First-principles data

Within HISS, O-vacancy defect near the interface of an amorphous La2O3 film on amorphous SiO2 (2.4 Å into the amorphous La2O3 from interface 1) (remark: one site in one model; shallow levels aren't counted; a charge that is stable in HSE06 wasn't tried in r2SCAN; a lower structure may be missing; a broken-symmetry spin state) is found to have a thermodynamically stable charge state with EF at the valence band maximum of amorphous La2O3 of 2 e and a defect charge state with the Fermi level at the conduction band edge of amorphous La2O3 of -2 e.